| Formula | Symmetry | System | Method | Remark | Result |
|---|---|---|---|---|---|
| cubic Y2O3 | Ia-3 | V substituting for Y (site 1 of 2), 1 in 16 | MVS | - | net spin magnetisation per cell 2 μB; max. atomic spin moment ms 1.793 μB |
| CdO5Zn4 | I-4m2, #119 | zinc-site copper (site 1 of 2), on 1 of 20 sublattice sites | HLE16 | - | net spin magnetisation per cell 0.988 μB; max. atomic spin moment ms 0.471 μB |
| NaO8Rb3W2 | P-3m1, #164 | oxygen-site hydrogen (2-fold site), on 1 of 16 sublattice sites | Hartree-Fock | - | net spin magnetisation per cell 1 μB; max. atomic spin moment ms 0.353 μB |
| Cd7Se5Te2 | R3m, #160 | cadmium-site indium (site 7 of 7), on 1 of 21 sublattice sites | r²SCAN | doubtful: the moment doesn't fit the electron count, so bands are partly filled on this k-mesh | net spin magnetisation per cell 0.556 μB; max. atomic spin moment ms 0.122 μB |
| Mg3CdZn2Te6 | P1 | Sb substituting for Te (site 5 of 6), 1 in 24 | LDA | doubtful | net spin magnetisation per cell 0.488 μB; max. atomic spin moment ms 0.198 μB |
| In2MgSe4 | P-42m, #111 | selenium-site antimony, on 1 of 16 sublattice sites | GGA-PBEsol | - | net spin magnetisation per cell 1 μB; max. atomic spin moment ms 0.334 μB |
| Fe4MnO8Zn | F-43m, #216 | iron-site platinum, on 1 of 8 sublattice sites | HSE | - | net spin magnetisation per cell 44 μB; max. atomic spin moment ms 4.292 μB |
| Bi2O6S | C2/c, #15 | oxygen-site hydrogen (site 1 of 3), dopant: H, 2.78% | GGA-PBEsol | - | net spin magnetisation per cell 1 μB; max. atomic spin moment ms 0.165 μB |
| β-NOTa | P21/c, #14 | tantalum-site selenium, on 1 of 8 sublattice sites | LDA | - | net spin magnetisation per cell 0.956 μB; max. atomic spin moment ms 0.413 μB |
| O5SrV2 | P21/m, #11 | strontium-site yttrium, on 1 of 4 sublattice sites | r2SCAN0 | doubtful | net spin magnetisation per cell 0.000 μB; max. atomic spin moment ms 1.267 μB |
| BaO6Ta2 | P4/mmm, #123 | neutral vacant oxygen site (6-fold site), periodic cell with 36 atoms | MS-PBEl | doubtful: the moment doesn't fit the electron count, so bands are partly filled on this k-mesh | net spin magnetisation per cell 1.505 μB; max. atomic spin moment ms 0.098 μB |
| GaAl2As3 | P3m1 | Ge substituting for As (next to 1 Al and 3 Ga), 1 in 12 | r2SCAN+D3(BJ) | doubtful | net spin magnetisation per cell 0.477 μB; max. atomic spin moment ms 0.051 μB |
| CaCr2Se4 | P2/m, #10 | chromium-site manganese (site 2 of 2), on 1 of 8 sublattice sites | r²SCAN | - | net spin magnetisation per cell 25.02 μB; max. atomic spin moment ms 4.024 μB |
| trirutile O6Ta2Zn | - | tantalum-site scandium, on 1 of 8 sublattice sites | GGA-PBEsol | doubtful | net spin magnetisation per cell 0.151 μB; max. atomic spin moment ms 0.022 μB |
| C6Si5Sn | Cm, #8 | neutral vacant silicon site (site 1 of 5), periodic cell with 36 atoms | LAK | doubtful: the moment doesn't fit the electron count, so bands are partly filled on this k-mesh | net spin magnetisation per cell 1.747 μB; max. atomic spin moment ms 0.393 μB |
| In6Ga2PtO8 | Fm-3m | Co substituting for In, 1 in 12 | r²SCAN | - | net spin magnetisation per cell 4 μB; max. atomic spin moment ms 2.775 μB |
| HfVCo4 | F-43m | Zr substituting for Hf, 1 in 4 | HSE | doubtful | net spin magnetisation per cell 27.98 μB |
| ε-InSe | P-6m2, #187 | indium-site molybdenum (site 2 of 2), on 1 of 16 sublattice sites | LDA | doubtful: the moment doesn't fit the electron count, so bands are partly filled on this k-mesh | net spin magnetisation per cell 1.144 μB; max. atomic spin moment ms 0.852 μB |
| CrSbSe3 | Pnma, #62 | chromium-site titanium, on 1 of 8 sublattice sites | GGA-PBEsol | doubtful: the moment doesn't fit the electron count, so bands are partly filled on this k-mesh | net spin magnetisation per cell 21.56 μB; max. atomic spin moment ms 2.886 μB |
| Al3CoRu2 | P4/nmm, #129 | neutral ruthenium-on-aluminum antisite defect (8-fold site), periodic cell with 24 atoms | GGA-PBEsol | doubtful | net spin magnetisation per cell 1.659 μB |
| Ag3Cl4Li | I-42m, #121 | chlorine-site sulfur, dopant: S, 6.25% | r²SCAN | doubtful | net spin magnetisation per cell 1 μB; max. atomic spin moment ms 0.293 μB |
| FeLa2LiO6 | R-3, #148 | iron-site ruthenium, on 1 of 4 sublattice sites | mBEEF | not the ground state | net spin magnetisation per cell 12 μB; max. atomic spin moment ms 2.457 μB |
| stannite-type CdCu2Se4Sn | - | copper-site iridium, on 1 of 8 sublattice sites | TASK | doubtful: the moment doesn't fit the electron count, so bands are partly filled on this k-mesh | net spin magnetisation per cell 1.259 μB; max. atomic spin moment ms 0.692 μB |
| V2Si2O7 | Fd-3m | F substituting for O (next to 4 V), 1 in 28 | r2SCAN+rVV10 | - | net spin magnetisation per cell 17 μB; max. atomic spin moment ms 1.690 μB |